First-principles data

We ran PBE+U on CuMn9O16Zn2 [#5] and found that its magnetic moment is 0.1 μ_B/atom.